formula  space group  system  functional  remark  result
NbSiAs  P4/nmm  -  r2SCAN  -  density of states within about 0.4 eV of the Fermi energy 0.220 states/eV per atom
Al$_{6}$Ga  R$\bar{3}$m  iron-on-aluminum substitution (FeAl) (site 2 of 3), 1-in-24 replacement  PBEsol  doubtful  density of states within about 0.4 eV of the Fermi energy 0.415 states/eV per atom
Pt$_{3}$Ti  Cmmm  zirconium-on-titanium substitution (ZrTi), biaxial ε$_{∥}$ = -0.5% on (110), 25% Zr  PBEsol  -  density of states within about 0.4 eV of the Fermi energy 0.469 states/eV per atom
B2 GaRu  Pm$\bar{3}$m  neutral ruthenium vacancy (VRu), 32-atom simulation cell  r2SCAN  -  density of states within about 0.4 eV of the Fermi energy 0.692 states/eV per atom
CoRu  P3m1  nickel-on-ruthenium substitution (NiRu) (site 2 of 4), with 6.25% nickel  r2SCAN  -  density of states within about 0.4 eV of the Fermi energy 1.053 states/eV per atom; spin polarization near the Fermi level -8.68 %; total spin moment m$_{s}$ of the cell 27.16 μ_B; highest spin moment of any atom 1.930 μ_B
Fe$_{3}$PtNi$_{2}$  C2/m  -  PBEsol  -  density of states within about 0.4 eV of the Fermi energy 1.018 states/eV per atom; spin polarization near the Fermi level -52.79 %; highest spin moment of any atom 2.677 μ_B
ordered TaAs$_{0.5}$P$_{0.5}$  Imm2  selenium-on-phosphorus substitution (SeP), 1-in-9 replacement  r2SCAN  doubtful: the average over energy may be far from the value at the Fermi level itself, and can even change the other way  density of states within about 0.4 eV of the Fermi energy 0.198 states/eV per atom
hcp Al  P63/mmc  In substituting for Al, 3.12% In  PBE  -  density of states within about 0.4 eV of the Fermi energy 0.399 states/eV per atom
CdIrLa  P$\bar{6}$2m  -  r2SCAN  -  density of states within about 0.4 eV of the Fermi energy 0.493 states/eV per atom
Au5Sb  R32  Si substituting for Sb, 1 in 4  LDA  doubtful  density of states within about 0.4 eV of the Fermi energy 0.280 states/eV per atom
SbTe2  P-3m1  -  r2SCAN+D3(BJ)  -  density of states within about 0.4 eV of the Fermi energy 0.530 states/eV per atom
Hg$_{2}$AsI  R3m  selenium-on-arsenic substitution (SeAs), with 25% selenium  r2SCAN  -  density of states within about 0.4 eV of the Fermi energy 0.191 states/eV per atom
Heusler Ru$_{2}$AlTi  Fm$\bar{3}$m  neutral titanium vacancy (VTi), 32-atom simulation cell  PBEsol  doubtful  density of states within about 0.4 eV of the Fermi energy 0.773 states/eV per atom
MoW$_{2}$NbSe$_{8}$  Imm2  phosphorus-on-selenium substitution (PSe) (site 1 of 4), with 12.5% phosphorus  optB88-vdW  doubtful  density of states within about 0.4 eV of the Fermi energy 0.474 states/eV per atom
ordered Si$_{0.5}$Sn$_{0.5}$  P1  boron-on-silicon substitution (BSi) (site 4 of 4), 1-in-16 replacement  LDA  -  density of states within about 0.4 eV of the Fermi energy 0.131 states/eV per atom
Mo$_{2}$WNbS$_{8}$  Pmm2  -  rev-vdW-DF2  -  density of states within about 0.4 eV of the Fermi energy 0.236 states/eV per atom
SiC (silicon carbide)  Pmma  aluminum-on-silicon substitution (AlSi) (next to 4 C), 1-in-16 replacement  WC  -  density of states within about 0.4 eV of the Fermi energy 0.103 states/eV per atom
RuAl  R-3m  -  PW91  -  density of states within about 0.4 eV of the Fermi energy 0.751 states/eV per atom
ordered Al$_{0.25}$In$_{0.75}$  Pm$\bar{3}$m  -  PBEsol  doubtful  density of states within about 0.4 eV of the Fermi energy 0.480 states/eV per atom
anti-NiAs-type rhodium monoboride  -  carbon-on-boron substitution (CB), 1-in-16 replacement  PBE  -  density of states within about 0.4 eV of the Fermi energy 0.155 states/eV per atom
silicon-II  -  (001) surface plane, 6.6 Å thick film  LDA  -  density of states within about 0.4 eV of the Fermi energy 0.413 states/eV per atom
GaMo$_{4}$Se$_{4}$S$_{4}$  Cm  neutral molybdenum vacancy (VMo) (next to 3 Mo, 3 S and 3 Se), 26-atom simulation cell  PBEsol  doubtful  density of states within about 0.4 eV of the Fermi energy 0.344 states/eV per atom; spin polarization near the Fermi level -8.66 %
B$_{2}$CTe  R3m  -  rSCAN  -  density of states within about 0.4 eV of the Fermi energy 0.197 states/eV per atom
Mo  Im-3m  W substituting for Mo, 1 in 32  rev-vdW-DF2  -  density of states within about 0.4 eV of the Fermi energy 0.686 states/eV per atom